Simulation summary

Ni1 Pt2 W1 in I4/mmm, no. 139 by HSE => computed band gap 0.00 eV